Simulation summary

hexagonal La2O3, substitutional silicon impurity at the lanthanum site next to a hydrogen interstitial defect (Si_La–H_i), charge +2, atom: O with 5 La at 2.40 to 2.79 Å, 3.7 Å from the defect | r2SCAN ΔSCF (remark: such values missed their lab check) | ΔE_B(O 1s) relative to the same site in the perfect lattice -0.08 eV | O 1s BE shift referenced to the mean over O sites in the pristine host -0.34 eV | initial-state component of the oxygen 1s XPS chemical shift, referenced to the same crystallographic site in the defect-free host -0.17 eV | final-state contribution to the O 1s core-level shift relative to the same site in the perfect crystal 0.09 eV
amorphous Ga-Zn oxide (Ga:Zn = 1:2), random atom, defect-free | r2SCAN ΔSCF (remark: not checked against measurements; a learned potential made the glass) | XPS binding-energy shift of O 1s from the oxygen average in the defect-free film (highest value among 56 sites) 1.04 eV | site-to-site variation (1σ) in the O 1s core-level shift across 56 sites 0.42 eV | O 1s XPS binding energy shift from the oxygen average of the defect-free film, mean of the 12 sites coordinated to 2 Ga and 1 Zn 0.09 eV | O 1s XPS binding energy shift from the oxygen average of the defect-free film, mean of the 5 sites coordinated to 2 Ga and 2 Zn 0.27 eV | O 1s XPS binding energy shift from the oxygen average of the defect-free film, mean of the 11 sites coordinated to 1 Ga and 2 Zn -0.33 eV | O 1s XPS binding energy shift from the oxygen average of the defect-free film, mean of the 18 sites coordinated to 1 Ga and 3 Zn 0.15 eV
amorphous In-Zn-O with In:Zn = 1:3, O atom (neighbours Zn at 1.97 Å (which has 4 O), Zn at 2.01 Å (4 O), In at 2.10 Å (5 O), In at 2.34 Å (6 O)), defect-free, quenched sample 5 | HSE06 ΔSCF on r2SCAN geometries (remark: not checked against measurements; a learned potential made the glass) | O 1s core-level binding energy shift relative to the O average in the defect-free film -0.09 eV
amorphous In-Zn-O with In:Zn = 5:1, O atom (of a hydroxyl; neighbours In at 2.23 Å (which has 6 O), In at 2.26 Å (5 O), In at 2.28 Å (5 O); H at 0.984 Å; 0.98 Å from the defect) at interstitial H (charge +1; as a hydroxyl; nearest metals In at 2.4 Å, In at 2.6 Å, Zn at 2.8 Å, In at 2.8 Å and In at 2.8 Å) | HSE06 ΔSCF on r2SCAN geometries (remark: a learned potential made the glass; without the cell's charged background, about 0.2 eV higher per unit of positive charge) | O 1s core-level binding energy shift relative to the O average in the defect-free film 1.97 eV
hydroxylated rutile SnO2(110) with 4.7 terminal and 4.7 bridging OH per nm², O atom (in CHO2; bonded to C; accepting an H bond from O) of the adsorbed product of the step OH* + HCOOH → O2CH* + H2O, coverage 0.78 per nm² | r2SCAN ΔSCF on r2SCAN+rVV10 geometries (remark: not checked against measurements; the product may have lower forms) | O 1s core-electron binding energy shift (ΔCEBE) relative to O bound to C in an isolated HCOOH molecule -1.58 eV | initial-state contribution to the O 1s core-level shift relative to O bonded to C in gas-phase HCOOH 0.22 eV | final-state contribution to the O 1s core-level shift relative to O bonded to C in gas-phase HCOOH -1.80 eV
AlN(0001) surface with 3/4 of the topmost Al atoms terminated by OH and the remaining 1/4 by H2O, O atom (in a molecule with no bond to the surface; bonded to 3 H; donating 3 H bonds to O) of intact adsorbed H2O, coverage 1.00 per nm² | r2SCAN ΔSCF on r2SCAN+rVV10 geometries (remark: not checked against measurements; the slab has an unscreened polarization field; the surface is metastable, as it has a lower form) | oxygen 1s core-electron binding energy shift (ΔCEBE) from O bonded to 2 H in gaseous H2O -1.75 eV | initial-state part of BE(O 1s) − BE(1s of O bonded to 2 H in H2O gas) 0.54 eV | O 1s BE shift due to final-state effects, referenced to O with 2 bonded H neighbors in H2O vapor -2.29 eV
HfZrO4 (space group Pc), W on Hf's site next to Y on Zr's site, polar orthorhombic phase, Hf and Zr in alternate (001) planes, charge +1, atom: O with 1 W at 1.90 Å, 1 Y at 2.22 Å and 1 Zr at 2.23 Å, 1.9 Å from the defect | PBEsol ΔSCF on r2SCAN geometries (remark: such values missed their lab check) | ΔE_B(O 1s) relative to the same site in the perfect lattice 0.58 eV | O 1s BE shift referenced to the mean over O sites in the pristine host 0.36 eV
amorphous In-Zn-O with In:Zn = 1:2, O atom (of a hydroxyl; neighbours Zn at 1.99 Å (which has 4 O), Zn at 2.00 Å (4 O), Zn at 2.15 Å (4 O); H at 0.987 Å; 0.99 Å from the defect) at interstitial H (charge +1; as a hydroxyl; nearest metals Zn at 2.3 Å, Zn at 2.5 Å, Zn at 2.5 Å, In at 2.6 Å and Zn at 2.7 Å) | LAK ΔSCF on r2SCAN geometries (remark: a learned potential made the glass; without the cell's charged background, about 0.2 eV higher per unit of positive charge) | O 1s core-level binding energy shift relative to the O average in the defect-free film 1.25 eV